DFT results

According to r2SCAN meta-GGA, La2 Pd1 Rh1 Zn1 (P2_1/m) has a mean Bader charge on lanthanum atoms of 1.32 e, a mean Bader charge on rhodium atoms of -1.25 e, a mean Bader charge on palladium atoms of -1.33 e and a mean Bader charge on zinc atoms of -0.07 e.
At the r2SCAN meta-GGA level, Al3 Y4 Zn1 (P4/mmm) shows an unscreened Drude plasma energy of 3.38 eV, a smallest eigenvalue of the unscreened plasma frequency tensor of 3.01 eV, a lowest plasmon energy ħω_pl of 13.41 eV, a plasmonic figure of merit −ε′/ε″ at 633 nm of 0.06, a solar-weighted absorptance of an optically thick sample of 43 % and a VLT (10 nm film) of 18 %.
According to r2SCAN meta-GGA, Cu2 Ru1 Sc2 (I4/mmm) has an unscreened Drude plasma energy of 4.26 eV, a lowest plasmon energy ħω_pl of 12.49 eV, a solar-weighted absorptance of an optically thick sample of 46 %, a VLT (10 nm film) of 25 %, a hyperbolic spectral bandwidth Δ(ħω) of 0.00 eV and an average interband ε₂ between 800 and 2500 nm of 30.
At the r2SCAN meta-GGA level, Ir2 Mn1 Ni6 (P-1) shows an incompressibility of 219 GPa.
At the r2SCAN meta-GGA level, B4 Os1 Pu1 (Pbam) shows a shear modulus μ of 200 GPa, a Young's modulus E of 470 GPa, a Poisson's ratio ν of 0.18, a calculated density of 12.8 g/cm³, a bulk modulus of 243 GPa and an elastic anisotropy (universal index) of 0.06.
According to r2SCAN meta-GGA, Ag1 Al3 Y2 (Cm) has a plasma frequency of 3.31 eV, a root-mean-square Fermi velocity of 4.47 ×10⁵ m/s, a ρ0λ product of 21.2 ×10⁻¹⁶ Ω m², an ωp,min of 2.98 eV, a maximum plasma frequency of 3.67 eV and a resistivity–mean free path product along the best axis of 17.3 ×10⁻¹⁶ Ω m².
According to r2SCAN+rVV10, Ca2 Se5 Sn2 (Cmc2_1) has a calculated minimum direct band gap with spin-orbit coupling of 0.57 eV.
According to r2SCAN+rVV10, C17H16N2O3 (P-1) has a valence-band separation Ev1 − Ev2 of 0.11 eV.
According to r2SCAN+U+rVV10, Cl6 Co2 Zn1 (C2/c) has a largest sphere-integrated spin magnetic moment of 2.59 μ_B and an E(best non-AM order) − E(best AM order) of -0.2 meV per magnetic atom.
At the r2SCAN with spin–orbit coupling level, Cr1 O6 Pa1 Zr1 (P-31c) shows a spin-only saturation magnetization μ₀M_s of 0.31 T.
At the r2SCAN meta-GGA level, Al2 Au8 Bi1 (C2/m) shows an unscreened Drude plasma energy of 5.38 eV, a smallest eigenvalue of the unscreened plasma frequency tensor of 5.13 eV, a plasmonic figure of merit −ε′/ε″ at 633 nm of 0.85, a solar-weighted absorptance of an optically thick sample of 26 %, a VLT (10 nm film) of 19 % and a hyperbolic spectral bandwidth Δ(ħω) of 0.00 eV.
At the r2SCAN meta-GGA level, CuAgGa (P4/nmm) shows a mean atoms-in-molecules (AIM) basin volume for Cu of 12.3 Å3, a mean atoms-in-molecules (AIM) basin volume for Ag of 17.6 Å3 and a mean atoms-in-molecules (AIM) basin volume for Ga of 14.2 Å3.